{"compound": "α-quartz SiO₂(0001) (9.7 geminal silanols nm⁻²)", "system": "band of the O-H stretch of hydrogen-bonded OH bonded to Si (the higher in wavenumber of 2 such; one mode per cell) at the reacting site before the step O-H* + SiMe3(NMe2) → O-SiMe3* + HNMe2, 1.4 nm² cell", "method": "rev-vdW-DF2", "mean length of the stretching bonds [Å]": 0.988}
{"compound": "bare GaN(101̄0)", "system": "band of the Ga-Cl stretch of Cl bonded to Ga (one mode per cell) at the reacting site after the step MoO2Cl2 → MoO2Cl* + Cl*, 1.0 nm² cell", "method": "PBEsol", "remark": "the product may have lower forms", "mean length of the stretching bonds [Å]": 2.153}
{"compound": "hydroxylated m-HfO₂(001) with 7.6 bridging OH per nm²", "system": "reaction O-H* + O-Ta(NtBu)(NEt2)2* → (O)2Ta(NtBu)(NEt2)* + HNEt2 (later ligand exchange; following O-H* + Ta(NtBu)(NEt2)3 → O-Ta(NtBu)(NEt2)2* + HNEt2; the grafted Ta is bonded to two O and one OH of the surface), 1.06 nm² cell", "method": "r²SCAN+rVV10", "remark": "charges from the smooth valence density", "Bader charge of the reacting Hf atom at the transition state [e]": 2.61, "Bader charge of the reacting O atom at the transition state [e]": -1.35, "Bader charge of the reacting H atom at the transition state [e]": 0.61, "Bader charge of the reacting Ta atom at the transition state [e]": 2.55, "Bader charge of the reacting N atom at the transition state [e]": -1.26}
{"compound": "(001)-oriented anatase TiO₂ after surface hydroxylation (4.7 × 10¹⁴ terminal OH groups/cm²)", "system": "surface O atom (bonded to 2 Ti, and to Si of the adsorbate; 1.1 Å below the adsorbate-free surface's top heavy atom) beside intact adsorbed trisilylamine, coverage 0.78 per nm²", "method": "r²SCAN ΔSCF on r²SCAN+rVV10 geometries", "remark": "its lab check passed, but had no case like this; the real surface's full reconstruction is left out", "core-level O 1s binding energy (from the vacuum level of the adsorbate-free surface, calibrated to one measured line) [eV]": 536.52, "core-level O 1s binding-energy shift (relative to the substrate's own line) [eV]": 0.87, "initial-state part of the O 1s shift (relative to the substrate's own line) [eV]": 0.15, "final-state (screening) part of the O 1s shift (relative to the substrate's own line) [eV]": 0.72}
{"compound": "4H-carborundum", "space_group": "P6₃mc", "system": "phosphorus–vacancy complex (P_Si–V_C), on the quasi-cubic site of C and the quasi-cubic site of Si, net spin 0 μB at charge +1 and 1 μB at charge 0, in a metastable form at charge +1", "method": "DD-r²SCAN", "transition level above valence band (+1/0) [eV]": 2.15, "transition level below conduction band (+1/0) [eV]": 1.35}
{"compound": "β-trisilicon tetranitride", "system": "rhodium at the silicon position, charge -1, spin 1, about C1 symmetry, nucleus: Si with 4 N at 1.66 to 1.76 Å, 2.91 Å from the atom with the most spin", "method": "PBEsol on HSE06 geometries", "net spin on the atom (in its Voronoi cell) [electrons]": 0.022}
{"compound": "amorphous Ga-Zn oxide (Ga:Zn = 5:1)", "system": "Ga atom (with a share of the trapped electrons; neighbours O at 1.84, 1.94 and 2.00 Å; nearest metal Ga at 2.46 Å; 1.52 Å from the defect) at an O vacancy (charge 0; the missing O was bonded to 3 Ga; nearest metals Ga at 1.5 Å, Ga at 1.6 Å, Ga at 2.1 Å, Ga at 3.6 Å and Ga at 3.7 Å)", "method": "r²SCAN ΔSCF", "remark": "not checked against measurements; a learned potential made the glass", "core-level Ga 2p binding-energy shift (relative to its element's mean in the defect-free film) [eV]": -0.15}
{"compound": "cobalt metal", "space_group": "Fm3̄m", "system": "suspended 1.27 nm diameter [110]-oriented nanowire, 30 atoms per repeat", "method": "PBEsol", "density of states at the Fermi level [states/(eV atom)]": 0.848}